DFT results

When the Ca impurity in a 10 nm Ga<sub>17</sub>In<sub>19</sub>N<sub>36</sub> layer is calculated with VASP (PBE+U), the defect energy level relative to the valence band maximum is 0.4944 eV, the log10(τ<sub>SRH</sub>) is -6.73 s and the log10 internal QE at 10 A/cm^2 drive is 1.76 %.